* outward migration of oxygen at the Rh(211) stepped surface, 5.6 O/nm² adlayer (4 per cell), initial state: weakest-bound atom at its most stable site up to 2.15 Å deep, final state: at its most stable surface site, others adsorbed throughout: rev-vdW-DF2 + harmonic transition-state theory (remark: not checked against measurements) log10 of the rate constant in s⁻¹ (200 °C) 8.5, log10 of the rate constant in s⁻¹ (300 °C) 9.3, log10 of the rate constant in s⁻¹ (400 °C) 9.9
* monoclinic ZrO₂ (space group P2₁/c, monoclinic), substitutional titanium impurity at the zirconium site, μ_tot(q = 0) = 0 μB, μ_tot(q = -1) = 1 μB: DFT-HSE06 transition level above valence band (0/-1) 3.73 eV, transition level below conduction band (0/-1) 1.56 eV
* gas-phase dissociative electron attachment e⁻ + Ti(OMe)4(OMe2) → Ti(OMe)4⁻ + Me2O: PBE0-D3(BJ)//ωB97X-D3(BJ) (remark: not checked against measurements) thermochemical threshold energy at 0 K -0.03 eV
* gallium nitride (GaN), substitutional tungsten impurity at the gallium site, charge +1, spin 1, about C3v symmetry, nucleus: Ga with 4 N at 1.94 to 1.98 Å, 3.28 Å from the atom with the most spin, mean of 3 alike: r2SCAN on HSE06 geometries quadrupole coupling eQVzz/h of ⁶⁹Ga 10.2 MHz, net spin on the atom (in its Voronoi cell) 0.015 electrons
* wurtzite-phase Al₀.₆₇Sc₀.₃₃N (0001) layer between two grounded Si-terminated NiSi₂ (111) contacts, 8 cation planes thick, ordered alloy with zigzag chains of the rarer cation, fluorite-type NiSi2 strained to fit the film, abrupt single-domain model, polarized from bottom to top, with one N vacancy in the outermost layer at the top interface, one per 83 Å², neutral cell, planes counted from the interface that the polarization points away from: r2SCAN+rVV10 (remark: not checked against measurements) density of states at the Fermi level in cation plane 1 0.0098 per eV per cation, density of states at the Fermi level in cation plane 2 0.0012 per eV per cation, density of states at the Fermi level in cation plane 3 0.00016 per eV per cation, density of states at the Fermi level in cation plane 4 6.8e-05 per eV per cation, density of states at the Fermi level in cation plane 5 0.00041 per eV per cation, density of states at the Fermi level in cation plane 6 0.0012 per eV per cation
* 8-formula-unit BaZrO₃ perovskite supercell with 1 Si substituted for Zr, stress-free, space group Cm, pseudocubic axes a ≤ b ≤ c: PBEsol on r2SCAN+rVV10 geometries (remark: not checked against measurements; its symmetry isn't settled) mean Born effective charge of Si along a 4.70 e, mean Born effective charge of Si along b 4.70 e, mean Born effective charge of Si along c 4.70 e, mean Born effective charge of O along a -2.87 e, mean Born effective charge of O along b -2.87 e, mean Born effective charge of O along c -2.87 e
* rutile TiO2 (space group P42/mnm), Co on Ti's site, charge -2, spin 3/2, about D2h symmetry, nucleus: O with 2 Ti at 1.86 to 1.87 Å and 1 Co at 2.08 Å, 2.08 Å from the atom with the most spin, mean of 4 alike: r2SCAN on HSE06 geometries quadrupole coupling eQVzz/h of ¹⁷O 1.28 MHz, net spin on the atom (in its Voronoi cell) 0.043 electrons
* a-InGaZnO (In:Ga:Zn = 1:1:2), metal with the most spin at an O vacancy (charge +1): HSE06 on r2SCAN geometries (remark: not checked against measurements; a learned potential made the glass; this method's Ga and In couplings were 30 to 70% too small in two measured radicals; the isotropic part lacks core polarization; such forms are almost never the stable ones; some sites may ionize in a larger cell; some sites aren't minima in HSE06) isotropic ⁶⁹Ga hyperfine coupling (mean over 18 sites where that is Ga) 1396 MHz, isotropic ⁶⁹Ga hyperfine coupling (lowest of 18 sites where that is Ga) 743 MHz, isotropic ⁶⁹Ga hyperfine coupling (highest of 18 sites where that is Ga) 2078 MHz, scatter (1σ) of the isotropic ⁶⁹Ga hyperfine coupling (over 18 sites where that is Ga) 438 MHz
* monoclinic Ga₂O₃, complex formed by a substitutional iron impurity at the gallium site and lithium in an interstitial position, charge +1, spin 5/2, on the Ga site with 6 O at a mean 2.00 Å, about C1 symmetry, nucleus: Li with 4 O at 1.74 to 2.23 Å and 3 Ga at 2.31 to 2.60 Å, part of the defect, 3.68 Å from the atom with the most spin: DFT-HSE06 principal ⁷Li hyperfine value (smallest in size) 0.18 MHz, principal ⁷Li hyperfine value (middle in size) 0.26 MHz, principal ⁷Li hyperfine value (largest in size) 2.24 MHz
* a-InGaO (In:Ga = 1:2), In atom (bonded to 5 O and 1 H; to 5 O without the defect; 1.96 Å from the defect) at interstitial H (charge -1; as H on metal; nearest metals Ga at 1.8 Å, In at 2.0 Å, In at 2.1 Å, Ga at 3.0 Å and Ga at 3.6 Å): DFT-r2SCAN (remark: such values missed their lab check, which had only other elements; a learned potential made the glass; usually not the lowest form at this charge; the sign means little, as η is near 1) quadrupole coupling C_Q of ¹¹⁵In 218 MHz, field-gradient asymmetry η 0.93
* surface reaction (CH₃)₃CNH₂_ads → (CH₃)₃CNH_ads + H_ads on Mo(110) with 1.8 × 10¹⁴ cm⁻² of preadsorbed CH₂CHCHCH₂, A = 1.12 nm²: r2SCAN+rVV10//rev-vdW-DF2 (remark: the same calculation in rev-vdW-DF2 missed its lab check on clean surfaces' barriers; the layer has a lower arrangement that the search missed; any barrier to entering the layer is left out) energy of the transition state relative to the gas-phase reactant -0.60 eV
* 3C-SiC, complex formed by a substitutional aluminum impurity at the silicon site and a substitutional aluminum impurity at the silicon site, lowest formation energy configuration for each q: DFT-HSE06 (remark: not checked against measurements) lowest principal value of the elastic dipole (positive if it expands the crystal) (charge -1, Fermi level at the valence band top) 4.1 eV, middle principal value of the elastic dipole (positive if it expands the crystal) (charge -1, Fermi level at the valence band top) 14.1 eV, highest principal value of the elastic dipole (positive if it expands the crystal) (charge -1, Fermi level at the valence band top) 14.3 eV
* capacitor stack at 0 V (film: wurtzite Zn₀.₆₇Mg₀.₃₃O (0001), both electrodes: Ru (0001)), film thickness 8 cation layers, ordered zigzag chains of the minor cation, hcp Ru constrained to the film's in-plane lattice, abrupt junctions, one domain: r2SCAN+rVV10 (remark: this method missed its lab check; a band edge is near the Fermi level in r2SCAN+rVV10, so carriers may spill into the film; includes any change in the interface's bonding) change in the electron barrier on polarization switching (pointing away from the electrode minus toward it) -1.06 eV, effective screening length -0.053 Å
* CHCOH(ads) on RuAl(110) with Al/Ru termination: detailed balance with unit sticking on rev-vdW-DF2 (remark: this method missed its lab check on binding energies) log10 of the desorption rate constant in s⁻¹ (200 °C) -17.6, log10 of the desorption rate constant in s⁻¹ (300 °C) -11.4, log10 of the desorption rate constant in s⁻¹ (400 °C) -7.0
* a-InGaZnO (In:Ga:Zn = 3:2:1), O atom (neighbours Ga at 1.89 Å (which has 4 O), Zn at 1.93 Å (4 O), In at 2.09 Å (6 O)), quenched, defect-free, sample ID 5, 1 eV broadening applied, energy calibrant: measured ZnO peak: r2SCAN with half a core hole (remark: such values missed their lab check; a learned potential made the glass) onset of the O K-edge absorption (where the cross-section reaches 0.25 Mb) 531.64 eV, centroid of the O K-edge absorption (over 528 to 548 eV) 538.96 eV, peak energy of the O K-edge absorption (1st of 4 peaks) 535.1 eV, peak energy of the O K-edge absorption (2nd of 4 peaks) 537.3 eV, peak energy of the O K-edge absorption (3rd of 4 peaks) 538.9 eV, peak energy of the O K-edge absorption (4th of 4 peaks) 541.1 eV
* a-InZnO (In:Zn = 1:1), In atom (bonded to 5 O at 2.08 to 2.20 Å), quenched structure 6, no defects: HSE06 on r2SCAN geometries (remark: such values missed their lab check, which had only other elements; a learned potential made the glass; the sign means little, as η is near 1) quadrupole coupling C_Q of ¹¹⁵In 153 MHz
* insertion reaction GeH₄ + SiF₂ → GeH₃SiHF₂ in the gas phase: ωB97M-V//ωB97X-D3(BJ) Eckart tunneling factor at the highest transition state (100 °C) 1.3, Eckart tunneling factor at the highest transition state (200 °C) 1.2, Eckart tunneling factor at the highest transition state (300 °C) 1.1, Eckart tunneling factor at the highest transition state (400 °C) 1.1
* a-InGaO (In:Ga = 1:5), Ga atom (bonded to 4 O; 2.54 Å from the defect) at interstitial H (charge +1; as a hydroxyl; nearest metals Ga at 2.2 Å, Ga at 2.5 Å, In at 2.6 Å, Ga at 2.8 Å and Ga at 3.0 Å): LAK on r2SCAN geometries (remark: such values missed their lab check; a learned potential made the glass) quadrupole coupling C_Q of ⁷¹Ga -20.0 MHz
* reaction Ru(EtCp)(dmpd)* → Ru(dmpd)* + (EtCp)* on Ru(10-15) precovered with 5.9 NH per nm², 1.69 nm² cell, dmpd: 2,4-dimethylpentadienyl: r2SCAN+rVV10//rev-vdW-DF2 (remark: the same calculation in rev-vdW-DF2 missed its lab check on clean surfaces' barriers; the layer rearranges into a higher form than its reference, and a lower one may exist; the barrier may be far too high, as the path may not begin at the reactant's lowest pose; the saddle has no imaginary mode on a rigid slab; the search may have missed a lower arrangement of the layer) activation barrier from the adsorbed reactant 0.41 eV
* bilayer of PtSSe (S-Pt-Se from the bottom) on GaS midway between AbbA BcA and AbbA CaB stacking, sites labeled bottom to top, uppercase for anions and lowercase for cations, strained to the same lattice parameter: HSE06-D3(BJ) on r2SCAN+rVV10 geometries (remark: not checked against measurements) electrostatic potential step (vacuum above minus below) 669.2 mV
* a-GaZnO (Ga:Zn = 1:2), Zn atom (bonded to 4 O; 3.90 Å from the defect) at an O vacancy holding one H (charge +1; as H on metal; the missing O was bonded to 1 Ga and 3 Zn; nearest metals Zn at 1.7 Å, Zn at 2.3 Å, Zn at 2.5 Å, Zn at 2.6 Å and Ga at 3.3 Å): LAK on r2SCAN geometries (remark: such values missed their lab check; a learned potential made the glass; includes a lasting rearrangement of the glass) quadrupole coupling C_Q of ⁶⁷Zn -37.8 MHz
* SiH₄* + I* → SiH₃* + HI* on Si-terminated Mo₃Si(110) with an I precoverage of 5.9 per nm², A = 1.35 nm²: optB88-vdW//rev-vdW-DF2 (remark: the same calculation in rev-vdW-DF2 missed its lab check on clean surfaces' barriers; the clean surface was searched harder than the layer; it binds differently on the clean surface) energy of the transition state less that on the clean surface, both relative to the gas 1.94 eV
* rutile GeO₂, complex formed by a substitutional silicon impurity at the germanium site and a vacant germanium site, charge -3, spin 1/2, about C1 symmetry, nucleus: Ge with 6 O at 1.88 to 1.93 Å, 3.16 Å from the atom with the most spin: r2SCAN on HSE06 geometries quadrupole coupling eQVzz/h of ⁷³Ge 16.0 MHz, net spin on the atom (in its Voronoi cell) -0.001 electrons
* reactant complex of the gas-phase oxidative addition Rh(hfac)(CO) + CH3OH → RhH(CH3O)(hfac)(CO), singlet; hfac: hexafluoroacetylacetonate: ωB97X-D3(BJ) entropy at 298 K and 1 bar relative to the separated reactants -162.8 J/(mol K), total Hirshfeld charge on the first reactant's atoms -0.21 e